First-principles data

NaCuPuCl6 in P-31c, no. 163 by r²SCAN+U+rVV10 => energy above hull 43 meV/atom, density 4.06 g/cm³, formation energy with spin-orbit coupling -1.763 eV/atom
Ca2RhPt4Ge3 in P-4m2, no. 115 by r²SCAN => states at the Fermi level per eV per atom of its element (Ca 3d) 0.25, states at the Fermi level per eV per atom of its element (Rh 4d) 1.44, states at the Fermi level per eV per atom of its element (Pt 5d) 0.37, states at the Fermi level per eV per atom of its element (Ge 4s) 0.054, states at the Fermi level per eV per atom of its element (Ge 4p) 0.42
TiZn in P4/mmm by r²SCAN => permittivity at 633 nm (ε1) 0.54, permittivity at 633 nm (ε2) 18
Hf4InN in P2/m, no. 10 by r²SCAN => elastic constant (C44) 77.8 GPa, elastic constant (C55) 36.8 GPa, elastic constant (C66) 70.8 GPa, elastic constant (C15) -18.9 GPa, elastic constant (C25) 12.3 GPa, elastic constant (C35) 4.6 GPa